First-principles data

compound & system & method & remark & lowest principal value of the elastic dipole tensor for q = -1, E$_{F}$ = E$_{VBM}$ (positive = expansive) [eV] & intermediate principal component of the defect elastic dipole in charge state -1, Fermi energy at the valence-band maximum, positive for a defect that expands the host [eV] & largest elastic dipole eigenvalue at charge -1, Fermi energy at the valence-band maximum (positive if the lattice expands) [eV] \\
\hline
zinc-blende SiC & N–vacancy defect pair (N$_{C}$–V$_{Si}$), most stable configuration of each charge state & DFT-r2SCAN & the spin is unsure; not checked against measurements & -3.8 & -3.8 & 6.4 \\
wurtzite GaN & As–Zn defect pair (As$_{N}$–Zn$_{Ga}$), most stable configuration of each charge state & DFT-r2SCAN & not checked against measurements & 20.4 & 20.9 & 24.8 \\